Simulation summary

Compound, Space group, System, Method, Remark, Result
gaseous Ru(CO)4(PMe3), -, name: tetracarbonyl(trimethylphosphine)ruthenium, B2GP-PLYP-D3(BJ)//ωB97X-D3(BJ), not checked against measurements, vertical ionization energy 7.94 eV; adiabatic ionization energy 7.00 eV
gaseous SbBr3⁺, -, "doublet, cation of: antimony tribromide", ωB97X-D3(BJ), -, Hirshfeld charge on the Sb atom 0.63 e; Hirshfeld charge on each Br atom 0.12 e; Hirshfeld spin population on the Sb atom 0.41; Hirshfeld spin population on each Br atom 0.20
*MoO(OH) → *MoO + *OH on the Si-terminated (110) facet of Mo3Si, -, -, optB88-vdW//rev-vdW-DF2, this method puts whole depositions too far uphill, reaction energy (each species adsorbed separately) 0.47 eV
4H-silicon carbide, -, "P_{C}-F_{i}, charge-state-specific ground-state geometry", r2SCAN meta-GGA, not checked against measurements, "relaxation volume (charge 0) 20.1 Å³; slope of the formation energy with tensile biaxial strain in the (001) plane (charge 0) -507 meV/%; slope of the formation energy with tensile strain under uniaxial stress along [100] (charge 0, minimum over orientations) -208 meV/%; slope of the formation energy with tensile strain under uniaxial stress along [100] (charge 0, maximum over orientations) -192 meV/%"
YAl3N4, Cm, "Mo_{Al}, atomically ordered alloy, substitution at the 2a Wyckoff site, 4 neighbouring N atoms, average site–N distance 1.95 Å", HSE06 hybrid DFT, less sure for a partly filled d or f shell; the host's gap may be too narrow, transition level above valence band (+3/+2) 1.23 eV; transition level below conduction band (+3/+2) 2.51 eV; transition level above valence band (+2/+1) 2.06 eV; transition level below conduction band (+2/+1) 1.68 eV; transition level above valence band (+1/0) 2.94 eV; transition level below conduction band (+1/0) 0.80 eV
CH2CCH(ads) → CHCCH(ads) + H(ads) on Al-terminated RuAl(100), -, -, r2SCAN+rVV10//rev-vdW-DF2, not checked against measurements, reaction energy (each species adsorbed separately) 0.86 eV
"methylated a-SiO2 slab modeling SiOCH, bearing 2.8 Si-CH3 groups and 1.4 OH groups per nm²", -, "reaction O-H* + Ta(NMe2)5 → O-Ta(NMe2)4* + HNMe2 (Ta(NMe2)5 = pentakis(dimethylamido)tantalum) at a full inhibitor layer of (dimethylamino)trimethylsilane (bound by SiMe3(NMe2) + H* → SiC3H9* + C2H7N; 0.7 per nm²), 1.45 nm² of surface per supercell", optB88-vdW//r2SCAN+rVV10, not checked against measurements; one patch of a glass that a learned potential made; the slab may have a lower form, "transition-state energy (relative to the separated reactants) -0.21 eV; activation barrier (from the adsorbed state) 0.90 eV; shift of the transition-state energy by the inhibitor (inhibited less uninhibited surface, each at its best site) 0.95 eV; reaction energy (from the separated reactants to the adsorbed products) -1.34 eV; reaction energy (from the separated reactants to the separated products) -0.85 eV"
amorphous InGaZnO_x (In/Ga/Zn molar ratio 2/2/1), -, "O atom (bonded to 1 In and 2 Ga; 1.69 Å from the defect) at interstitial H (charge +1; as a hydroxyl; nearest metals Ga at 2.3 Å, Ga at 2.5 Å, Ga at 2.5 Å, In at 2.6 Å and Zn at 3.0 Å)", r2SCAN meta-GGA, such values missed their lab check; a learned potential made the glass, quadrupole coupling C_Q of ¹⁷O 4.11 MHz; field-gradient asymmetry η 0.77
gaseous AlMe2(iBu), -, -, PBE0-D3(BJ), -, shortest Al-C distance (centre to ligand) 1.959 Å; longest Al-C distance (centre to ligand) 1.966 Å; intrinsic atomic orbital charge on the central Al 1.15 e; Bader charge on the central Al 2.29 e
wurtzite AlN with Ca on 16.7% of the cation sites and Hf on 16.7% of the cation sites, -, "stress-free, one quasi-random Al32Ca8Hf8N48 cell, single domain", GGA-PBEsol, the same calculation in r2SCAN+rVV10 missed its lab check, "piezoelectric constant d33 16.6 pm/V; piezoelectric constant d31 -6.8 pm/V; piezoelectric constant d15 -4.3 pm/V; piezoelectric constant d33,f of a clamped film (along c) 9.03 pm/V"
gaseous SiH2=NH, -, name: silanimine, r2SCAN-D4//ωB97X-D3(BJ), this method's mean absolute error is over its lab check's limit, vertical ionization energy 9.79 eV; adiabatic electron affinity 0.61 eV
the aqueous cleavage of the Si-N bond of SiH2(NH2)-NHSiH3 (a cluster model of hydrogen-rich nitride or polysilazane) by HF, -, "3 further explicit waters, etchant at 1 mol/L, associative path", DLPNO-CCSD(T)/CBS//B3LYP-D4 plus ωB97M-V/SMD solvation, "this method missed its lab check; in ωB97M-V/SMD it lies below a neighboring minimum, so is no barrier from that side", "Gibbs energy of the third transition state relative to the separated reactants (Si-N breaks, 25 °C) -42.4 kJ/mol"
diamond cubic Si, Fd-3m, "Ga on Si's site next to Pt on Si's site, net spin 1 μB at charge 0 and 0 μB at charge -1", HISS, the spin is unsure, mass-weighted displacement ΔQ between the charge states (0/-1) 3.04 amu^½ Å; largest displacement of an atom between the charge states (0/-1) 0.16 Å
palladium silicide (Pd2Si), P-62m, "N_{i}, NH3 and H2 partial pressures of 1 bar each, compound formation neglected", r2SCAN meta-GGA, not checked against measurements, log10 of the solubility in N atoms per host atom (100 °C) -34.0; log10 of the solubility in N atoms per host atom (400 °C) -18.2; log10 of the solubility in N atoms per host atom (800 °C) -10.7
"Mg and Hf co-doped wurtzite AlN (4.17% and 4.17% of cation sites, respectively)", -, "fully relaxed, single Al44Mg2Hf2N48 SQS", r2SCAN+rVV10, -, mean Born effective charge of N (perpendicular to c) -2.55 e; mean Born effective charge of N (along c) -2.72 e
"model of the native oxide film on cobalt, wurtzite CoO(0001) with bridging OH at a surface density of 5.7 nm⁻²", -, "reaction MoO2Cl2 → MoO2Cl* + Cl* at a full inhibitor layer of acetic acid (bound by AcOH + OH* → C2H3O2* + H2O; 5.7 per nm²), cell footprint 1.40 nm², gas pressure set to 10 Pa", transition-state theory on rev-vdW-DF2//r2SCAN+rVV10, "not checked against measurements; from a constrained structure, not a true saddle; its electronic state is in doubt; other bonds change too; the product can fall back, so it assumes a further step that takes 1 s; this method nearly closes the oxide's gap; with estimated vibrations", "log10 of the net rate per site in s⁻¹, ignoring competing reactions (250 °C) -20.6; log10 of the net rate per site in s⁻¹, ignoring competing reactions (400 °C) -18.9; log10 of the net rate per site in s⁻¹, ignoring competing reactions (550 °C) -17.8"
amorphous Si4O5N2, -, "one H2O molecule, at one cell's lowest site, centred 2.36 Å from the nearest atom of the undisturbed glass, closest contact H to O 1.34 Å", rev-vdW-DF2 on r2SCAN+rVV10 geometries, "not checked against measurements; a learned potential made the glass; bonds of the glass change; for the intact gas, which may also react with the glass", "solution energy (from the free gas, negative if bound) -1.00 eV"
silver interstitial in amorphous As2Se3, -, "net charge +1, Fermi energy at midgap, cell average over ground-state sites", PBEsol on r2SCAN geometries, not checked against measurements; a learned potential made the glass; the guest binds to a flaw of the glass in some cells, solution energy (against bulk Ag) -0.05 eV; solution energy (against a free Ag atom) -3.14 eV
gaseous FeCpH, -, name: (cyclopentadienyl)hydridoiron, ωB97X-D3(BJ), -, Hirshfeld charge on the Fe atom 0.32 e; Hirshfeld charge on the cyclopentadienyl ligand -0.14 e; Hirshfeld charge on the lone H on the central Fe -0.18 e; Hirshfeld spin population on the Fe atom 3.70; Hirshfeld spin population on the cyclopentadienyl ligand 0.27; Hirshfeld spin population on the lone H on the central Fe 0.03
amorphous gallium zinc oxide with an atomic Ga:Zn ratio of 2:1, -, "Ga atom (bonded to 4 O; to 5 O without the defect; 3.48 Å from the defect) at an O vacancy (charge +2; the missing O was bonded to 3 Ga; nearest metals Ga at 2.4 Å, Ga at 2.5 Å, Ga at 2.6 Å, Ga at 2.8 Å and Zn at 3.0 Å)", r2SCAN meta-GGA, such values missed their lab check; a learned potential made the glass; includes a lasting rearrangement of the glass, quadrupole coupling C_Q of ⁷¹Ga 19.4 MHz; field-gradient asymmetry η 0.13
SiHCl3 on amorphous InGaZnO4 with 6.9 OH/nm², -, "intact molecule, surface coverage 0.86 nm^-2", r2SCAN+rVV10, "not checked against measurements; one small patch, and a learned potential made the glass; the surface is metastable, as it has a lower form; at best metastable, as a reacted form is lower in r2SCAN+rVV10; a bond of the surface opens", adsorption energy (negative if bound) -1.34 eV
amorphous InGaZnO_x (In/Ga/Zn molar ratio 4/2/3), -, "Ga atom (bonded to 4 O; 2.36 Å from the defect) at interstitial H (charge +1; as a hydroxyl; nearest metals Ga at 2.4 Å, In at 2.7 Å, Ga at 2.8 Å, In at 2.8 Å and In at 2.8 Å)", r2SCAN meta-GGA, such values missed their lab check; a learned potential made the glass, quadrupole coupling C_Q of ⁷¹Ga -18.1 MHz; field-gradient asymmetry η 0.85
SiN(CH3)2 adsorbed on Si-terminated MnP-type RhSi(011) (axes b < a < c), -, -, optB88-vdW//rev-vdW-DF2, the same calculation in rev-vdW-DF2 missed its lab check, "formation energy (against CH4(g), NH3(g), SiH4(g) and H2(g)) 0.31 eV"
bare Ru(0001), -, "reaction HfCl4 → HfCl3* + Cl* at a full inhibitor layer of diethyl sulfide (bound by Et2S → C2H5S* + C2H5*; 2.5 per nm²), less one molecule per cell,, 1.57 nm² cell, gas at 10 Pa", transition-state theory on optB88-vdW//r2SCAN+rVV10, "not checked against measurements; an unconfirmed saddle; the product can fall back, so it assumes a further step that takes 1 s; with estimated vibrations", "log10 of the net rate per site in s⁻¹, ignoring competing reactions (150 °C) 0.2; log10 of the net rate per site in s⁻¹, ignoring competing reactions (250 °C) 0.3; log10 of the net rate per site in s⁻¹, ignoring competing reactions (350 °C) 0.4"